{"formula": "Pt₂YSi", "sg": "Pnma", "case": "r2SCAN-relaxed structure, c < b < a", "xc": "r²SCAN with spin–orbit coupling", "average Fermi velocity [×10⁵ m/s]": 3.65}
{"formula": "AuLa₂P₂O", "sg": "C2/m", "case": "r²SCAN geometry, b < c < a setting", "xc": "r²SCAN", "remark": "its Fermi surface is small, so slight doping could change this greatly; it has a gap, or nearly one, in some functional, so may be no metal", "average Fermi velocity [×10⁵ m/s]": 2.71}
{"formula": "Hf2Ga", "sg": "I4/mcm", "case": "r2SCAN structure", "xc": "r²SCAN with spin–orbit coupling", "average Fermi velocity [×10⁵ m/s]": 4.15}
{"formula": "Zr5GaSn3", "sg": "P63/mcm", "case": "r2SCAN structure", "xc": "HSE", "average Fermi velocity [×10⁵ m/s]": 4.08}
{"formula": "Rh₈Sr₃B₆", "sg": "Fmmm", "case": "r2SCAN-relaxed structure, a < b < c", "xc": "r²SCAN", "average Fermi velocity [×10⁵ m/s]": 4.85}
{"formula": "δ-Ga", "sg": "R3̄m", "case": "crystal structure from r2SCAN", "xc": "HSE", "average Fermi velocity [×10⁵ m/s]": 11.1}
{"formula": "ZrNi2Al5", "sg": "I4/mmm", "case": "r2SCAN structure", "xc": "LAK", "average Fermi velocity [×10⁵ m/s]": 5.89}
{"formula": "LuHCl", "sg": "R3̄m", "case": "crystal structure from r2SCAN", "xc": "r²SCAN with spin–orbit coupling", "remark": "without dispersion, so weakly bound layers or chains may lie too far apart", "average Fermi velocity [×10⁵ m/s]": 3.76}
{"formula": "L12 ScIr3", "sg": "Pm-3m", "case": "r2SCAN structure", "xc": "LAK", "average Fermi velocity [×10⁵ m/s]": 5.25}
{"formula": "Sc3GaC", "sg": "Pm-3m", "case": "r2SCAN structure", "xc": "r²SCAN", "remark": "its Fermi surface is small, so slight doping could change this greatly", "average Fermi velocity [×10⁵ m/s]": 2.38}
{"formula": "In₃S₄", "sg": "Fd3̄m", "case": "crystal structure from r2SCAN", "xc": "HSE", "average Fermi velocity [×10⁵ m/s]": 6.62}
{"formula": "CrB-type YSi", "case": "r2SCAN cell and atomic positions, with b > a > c", "xc": "r²SCAN", "average Fermi velocity [×10⁵ m/s]": 5.20}